Computed values

Ba2ZrNbO6 (Fm-3m), at 4 GPa / TM / atomic volume: 14.0 Å³/atom
Zn2MgCaBa2Se6 (C2/m) / LDA / atomic volume: 24.6 Å³/atom